Compound  System  Theory  Remark  Result
TiSi2O6 (amorphous)  one N2 molecule, at one cell's bottleneck, in a ring of 1 Ti, 7 Si and 8 O atoms, centred 1.7 Å from the nearest atom of the undisturbed glass, closest contact N to O 2.64 Å  PBE0-D3(BJ) on r²SCAN+rVV10 geometries  not checked against measurements; a learned potential made the glass  overall permeation barrier along the optimal minimum-energy path (MEP) through the glass, referenced to the isolated gas species 1.09 eV; E_a for diffusion (highest transition state on the easiest route through the glass vs. the most stable site) 1.31 eV
As2Se3 (amorphous)  one CO molecule, at the limiting aperture of a single model cell, centered 2.24 Å from the closest atom of the undeformed glass, with a nearest contact of 2.77 Å from diffusant C to network As  r²SCAN+rVV10  not checked against measurements; a learned potential made the glass; one of the path's saddles is unconfirmed, so the barrier may be too low; a lower path may be missing  overall permeation barrier along the optimal minimum-energy path (MEP) through the glass, referenced to the isolated gas species 0.88 eV; E_a for diffusion (highest transition state on the easiest route through the glass vs. the most stable site) 1.04 eV; ZPVE contribution to the permeation energy barrier 0.03 eV